{"formula": "Ba2SrLa3Ca6", "sg": "#107", "xc": "MACE-MPA-0 (machine-learned potential)", "E_form [eV per atom]": 0.08}
{"formula": "LaGa2", "sg": "#141", "xc": "PBEsol", "computed E_gap [eV]": 0.00, "experiment": "LaGa2 (P6/mmm): band gap = 0 eV (a metal, no gap)"}